Task: estimate the HSE06 result for CaCl4 [#2] (keeping the SrCl4 lattice).
Answer: computed band gap 4.08 eV

Task: estimate the DD-RSH-CAM result for Na4ZnAsP [#160].
Answer: computed band gap 1.76 eV

Task: estimate the r²SCAN result for SiGe [Imm2] (-2.4% biaxial strain in the (001) plane, other dimensions held).
Answer: computed band gap 0.17 eV
Experimentally, Si0.5Ge0.5 (alloy, amorphous) has an optical gap of 1.45 eV (film, hydrogenated a-Si,Ge:H, about 50 at.% Ge, glow discharge, Tauc plot).

Q: What does r²SCAN give for Sr2CdMoO6 [I4/m] (on the lattice of Sr2ZnMoO6)?
A: The computed band gap is 2.62 eV.

Task: estimate the N12 result for V5Cr [#65].
Answer: computed band gap 0.00 eV

Task: estimate the HSE06 result for FePd2Cu [P4/mmm] (-1.5% uniaxial strain along [001]).
Answer: computed band gap 0.00 eV

Q: What does HISS give for stannite Cu2ZnGeS4 [#121] (+1.6% strain applied along the [001] axis)?
A: The computed band gap is 2.38 eV.
When unstrained Cu2ZnGeS4 (stannite, I-42m) is measured, the band gap is 2.25 eV (300 K, direct).

Task: estimate the GLLB-SC result for Y2TeSeF2 [C2/m] (-0.5% biaxial strain in the (010) plane).
Answer: computed band gap 2.04 eV